HSE06 predicts that Na adatom on free-standing monolayer InSe (remark: depends on the cell's size; the carrier is lower when delocalised; such values missed their lab check) has an E(0/-1) - E_VBM of 2.76 eV, an E_CBM - E(0/-1) of -0.50 eV and a vacuum-referenced (0/-1) charge transition level of -3.67 eV.
HSE06 predicts that S on Si's site next to interstitial Cl in diamond cubic Si (space group Fd-3m) (charge 0, spin 1/2, about Cs symmetry, nucleus: Si with 4 Si at 2.35 to 2.36 Å, 5.57 Å from the atom with the most spin) (remark: the isotropic part lacks core polarization) has a ²⁹Si principal hyperfine coupling constant (smallest in magnitude) of -37.3 MHz, a median-magnitude eigenvalue of A(²⁹Si) of -38.0 MHz and a largest-magnitude principal value of the ²⁹Si hyperfine tensor of -43.7 MHz.
a mean-field microkinetic model on rev-vdW-DF2 (worse than guessing on published processes) gives thermal ALD of TiSi2 on Si-terminated C54-TiSi2(111) from Ti(CH3)2Cp2, then SiCl4, then H2 (doses: 10 Pa for 2 s then 100 Pa for 10 s then 100 Pa for 10 s, with 5 s purges) (remark: this model missed its lab check; the model has no sink for the precursor's carbon, so any that stays limits growth; saturation is unsure, as dense layers rebuild the surface; no growth of TiSi2, with solid TiC favoured; that may be false, as this functional puts deposition too far uphill) a net Si deposition per ALD cycle at 100 °C of 0.00 atoms/nm² and a net Ti deposition per ALD cycle at 100 °C of 0.00 atoms/nm².
PBEsol + Boltzmann transport with a constant mean free path predicts that HfRhSi (space group Pnma) (DFT-r2SCAN optimised structure, b0 < a0 < c0) (remark: not checked against measurements) has a transverse orbital magnetoresistance Δρ/ρ at Bλ = 100 T nm (averaged over three axes) of 1.2 %, a transverse orbital magnetoresistance Δρ/ρ at Bλ = 1000 T nm (averaged over three axes) of 33 %, a longitudinal orbital magnetoresistance Δρ/ρ at Bℓ = 100 T nm, averaged over three axes of 0.62 % and a longitudinal orbital magnetoresistance Δρ/ρ at Bℓ = 1000 T nm, averaged over three axes of 15 %.
r2SCAN+rVV10 gives H/Ru(0001) with 23.8 H atoms nm⁻² adsorbed on the originally clean surface (periodic surface cell, 0.76 nm² in area) (remark: from a provisional projection) an average H-Ru ICOHP for added H at an fcc hollow site bonded to 3 Ru of -1.61 eV and an average ICOBI(H–Ru) (added H at fcc site, bound to 3 Ru) of 0.23.
RPBE-D3//r2SCAN+rVV10 gives WF6 on fluorinated m-HfO2(001) (7.6 bridging F/nm²) (not dissociated, surface concentration 0.95E14 cm-2) (remark: not checked against measurements; one of several forms of this termination; the surface is metastable, as it has a lower form) an adsorption energy, negative when adsorption is favourable of -0.32 eV.
ωB97M-V/SMD//B3LYP-D4 gives the second transition state in the aqueous cleavage of the Ga-N bond of Ga(OH)2(H2O)-NHGa(OH)2(H2O) (a cluster model of GaN) by HF2⁻ with NH4⁺ (3 further explicit waters, etchant at 1 mol/L, its parts already together, a path on which the metal first binds the new group; at this point: Ga-F forms) a WBI of the Ga–N bond to the leaving group of 0.56, a partial charge on the central Ga from IAO population analysis of 1.39 e, a partial charge on the leaving nitrogen from intrinsic atomic orbital analysis of -0.96 e and a Wiberg bond order (WBO) of the forming gallium–fluorine bond of 0.10.
transition-state theory on r2SCAN+rVV10 gives the reaction PH3 → PH2* + H* (with the H going to the surface's O, opening one of the surface's Si-O bonds) on model SiOCH: methylated a-SiO2, 2.8 Si-CH3 nm⁻², 1.4 OH nm⁻² (at a gas pressure of 10 Pa, in a 1.45 nm² simulation cell) (remark: this method missed its lab check on sticking probabilities; a lower path may exist; one patch of a glass that a learned potential made; the slab may have a lower form; with estimated vibrations) a log10 of the frequency factor for reaction of the adsorbed molecule in s⁻¹ at 250 °C of 11.3 and a lg(k/s⁻¹) for the reaction starting from the adsorbed state, 250 °C of -15.6.